First-principles data

compound  space group  theory  result
tetragonal LaCuAl3  I4mm  r2SCAN  shear modulus G 58 GPa; Young modulus 142 GPa
pyrochlore indium germanate  -  r2SCAN's bands fitted to HSE06's (with spin-orbit coupling)  HSE06+SOC band gap of the bands used 3.16 eV
tetragonal Ti3Co4Cu  P4/mmm  r2SCAN  bulk modulus K 164 GPa
tetragonal Hf5CrSb2  I4/mcm  r2SCAN  ωp,mid/ωp,max (principal values) 0.49; fraction of incident solar radiation absorbed by a flat surface 46 %; visible light transmission (VLT) at 10 nm film thickness 27 %; negative of the ratio of the real to the imaginary part of the permittivity at 633 nm 0.00; power reflection coefficient at 633 nm 50 %; reflectance contrast between polarisations at 633 nm 8 points